Calculated properties

TlHg5Br11 (C2/m, #12)
functional: r2SCAN+rVV10
computed band gap: 2.54 eV

SrB12H12 (P31c, #159)
functional: HSE06
computed band gap: 7.11 eV